Computed values

GaN(0001) covered by 3/4 ML NH₂ + 1/4 ML NH₃ at Ga atop sites, band of the torsion of NH2 bonded to Ga (the highest in wavenumber of 4 such; one mode per cell), cell covering 1.0 square nanometres / GGA-PBEsol (remark: not checked against measurements; the slab has an unscreened polarization field) / infrared band strength per cell for out-of-plane polarisation 40 km/mol
layer of F adatoms on the (0001) surface of Co, 0.85 nm² of surface per periodic cell / optB88-vdW//rev-vdW-DF2 (remark: not checked against measurements) / mean formation energy per adsorbate at 1.2 per nm², against F₂(g) -3.22 eV / mean formation energy per adsorbate at 4.7 per nm², against F₂(g) -3.25 eV / mean formation energy per adsorbate at 7.1 per nm², against F₂(g) -3.23 eV / mean formation energy per adsorbate at 9.4 per nm², against F₂(g) -3.18 eV / mean formation energy per adsorbate at 11.8 per nm², against F₂(g) -3.10 eV / mean formation energy per adsorbate at 14.1 per nm², against F₂(g) -3.01 eV
Mn substituting for Al at the Σ5 (210)[001] symmetric tilt grain boundary in L12 Al3Sc, 0.89 solute atoms per nm² / r²SCAN / closest Mn-Al approach 2.47 Å / closest Mn-Sc approach 3.07 Å / Δδ_n (normal expansion, relative to clean GB) -0.05 Å / manganese solute magnetic moment 3.30 μB
wurtzite GaN in which Ca replaces 12.5% of the cations and 4.17% of the N sites are left vacant for charge compensation, zero stress, one Ga₄₂Ca₆N₄₆ special quasirandom structure (SQS), single-domain / r²SCAN (remark: not checked against measurements; the gap is narrow, which makes responses unsure) / e33 1.37 C m⁻² / e31 -0.68 C m⁻² / e15 -0.35 C m⁻² / piezoelectric stress constant e31,f of a clamped thin film -1.14 C m⁻²
a Si dangling bond (backed by two Si and one O) with added F near the interface of HfO2/SiO2 on Si(001), 0.5 Å into the Si from interface 4, the lower (001) face of Si against SiO2 / r²SCAN (remark: one site in one model; shallow levels aren't counted; a lower structure may be missing) / q for all E_F within the Si band gap 0.00 e
bare, unpassivated (110) NiAl, Br atom (bonded to 2 Ni and Al of the surface) of reacted SiBr4 (split into Br3Si (on Al and Ni) and Br (on Al and Ni)), adsorbate coverage of 1.08 per nm² / PBEsol ΔSCF on r2SCAN+rVV10 geometries (remark: not checked against measurements; other products may be lower) / chemical shift of the bromine 3d5/2 binding energy relative to bromine bonded to silicon in SiBr₄ vapour, corrected by adding the work function of the adsorbate-free surface -2.37 eV
gas-phase dissociation Fe(CO)3(NMe3)⁺ → Fe(CO)3⁺ + NMe3 / ωB97M-V//ωB97X-D3(BJ) (remark: not checked against measurements; far from the other functionals; a ground state's spin is unsure) / energy of dissociation at 0 K 2.04 eV
bare Cu(111), reaction HfCp(NMe2)3 → C11H22HfN3* + H* (by C-H scission; HfCp(NMe2)3 = (cyclopentadienyl)tris(dimethylamido)hafnium) at a full inhibitor layer of 3-hexyne (bound by hexyne → C6H9* + ½ H2; 2.7 per nm²), less one molecule per cell,, 1.48 nm² cell, gas at 10 Pa / transition-state theory on r2SCAN+rVV10 (remark: not checked against measurements; an unconfirmed saddle; assumes that the H is carried off; the inhibitors move aside, over an unknown barrier; with estimated vibrations) / base-10 logarithm of the per-site net rate in s⁻¹ at 150 °C, assuming no competing reactions -2.5 / base-10 logarithm of the per-site net rate in s⁻¹ at 250 °C, assuming no competing reactions -2.6 / base-10 logarithm of the per-site net rate in s⁻¹ at 350 °C, assuming no competing reactions -2.5
CHCHCHCHCH adsorbed on Si-terminated CoSi2(111) / optB88-vdW//rev-vdW-DF2 (remark: the same calculation in rev-vdW-DF2 missed its lab check) / E_form using CH₄ gas and H₂ gas as references 5.37 eV
Zn-doped Σ5 (210)[001] symmetric tilt grain boundary in fcc Rh, segregant areal density 1.24 nm^-2 / RPBE (remark: the same calculation in r2SCAN missed its lab check) / ΔE_seg of the lowest-energy segregation site vs. the most stable bulk Rh site (negative = favourable) -0.24 eV
β-Si₃N₄(0001) (6.0 NH₂/nm², 6.0 NH/nm²), N atom (in Cl2H2NSi; bonded to 2 H and Si; donating an H bond to N) of the adsorbed product of the step N-SiCl3* + NH3 → N-SiCl2(NH2)* + HCl (earlier: SiCl4 binds at N-H and loses Cl as HCl), adsorbate coverage of 0.67 per nm² / r2SCAN ΔSCF on r2SCAN+rVV10 geometries (remark: not checked against measurements; the product may have lower forms) / N 1s binding energy shift relative to N bonded to 3 H in gas-phase NH₃ -2.89 eV / N 1s XPS shift due to initial-state effects, relative to N with 3 bonded H neighbors in NH₃ vapor -0.63 eV / final-state contribution to the N 1s core-level shift relative to N bonded to 3 H in gas-phase NH₃ -2.26 eV
amorphous 4:1:1 indium-gallium-zinc oxide, O atom (neighbours Zn at 2.02 Å (which has 5 O), In at 2.15 Å (6 O), In at 2.17 Å (6 O), In at 2.20 Å (5 O)), defect-free melt-quenched model 4, after rearrangement to a lower-energy configuration, 1 eV broadening, energies calibrated against the measured peak of ZnO / r2SCAN with half a core hole (remark: not checked against measurements; a learned potential made the glass) / X-ray absorption cross-section σ at O K-edge peak 1 of 2 1.03 Mb / oxygen K-edge photoabsorption cross section at peak 2 of 2 1.09 Mb
amorphous phase of InGaZnO₄ (270 K/ps quench), O atom (bonded to 1 In, 1 Ga and 2 Zn; 3.18 Å from the defect) at an O vacancy holding one H (charge +1; as H on metal; the missing O was bonded to 1 In and 3 Zn; nearest metals Zn at 1.9 Å, Zn at 2.3 Å, In at 2.6 Å, Zn at 2.9 Å and Ga at 3.2 Å) / r²SCAN (remark: such values missed their lab check; a learned potential made the glass; includes a lasting rearrangement of the glass) / oxygen-17 quadrupolar coupling C_Q 2.64 MHz / electric-field-gradient (EFG) asymmetry η 0.75
a-SiO₂ with an OH site density of 4.1 sites/nm², (cyclopentadienyl)tris(dimethylamido)hafnium adsorbed on a full inhibitor layer of 1,2,4-triazole (bound by triazole + OH* → C2H2N3* + H2O; 3.4 per nm²), less one molecule per cell,, 10 Pa gas pressure, 1.45 nm² cell / transition-state theory on rev-vdW-DF2//r2SCAN+rVV10 (remark: not checked against measurements; one patch of a glass that a learned potential made; the slab has a lower form; with estimated vibrations) / log10 of the equilibrium fractional coverage by the intact molecule at 250 °C, ignoring reactions -7.9
AlN(0001), with NH2 on three in four of the top Al atoms and NH3 on the rest, reaction N-H* + MoO2Cl2 → N-MoOCl2(OH)*, 1.00 nm² cell, gas at 10 Pa / transition-state theory on r2SCAN+rVV10 (remark: this method missed its lab check on sticking probabilities; a higher saddle may lie on the way; includes a surface proton's move; other bonds change too; the polar slab has an unscreened field; the product can fall back, so it assumes a further step that takes 1 s; with estimated vibrations) / base-10 logarithm of the per-site net rate in s⁻¹ at 150 °C, assuming no competing reactions -2.7 / base-10 logarithm of the per-site net rate in s⁻¹ at 250 °C, assuming no competing reactions -5.1 / base-10 logarithm of the per-site net rate in s⁻¹ at 350 °C, assuming no competing reactions -6.7 / base-10 logarithm of the per-site net rate in s⁻¹ at 450 °C, assuming no competing reactions -7.8
Si/Ce co-substituted Pca2₁ ZrO₂ (Si on 6.25% of cation sites, Ce on 6.25% of cation sites), fully relaxed, one Zr₂₈Si₂Ce₂O₆₄ special quasirandom structure (SQS), single-domain, x_1 along the long axis and x_3 along P, with P referenced to fluorite / GGA-PBEsol (remark: not checked against measurements) / stiffness coefficient C11 288 GPa / stiffness coefficient C22 317 GPa / stiffness coefficient C33 325 GPa / stiffness coefficient C23 118 GPa / stiffness coefficient C13 96 GPa / stiffness coefficient C12 105 GPa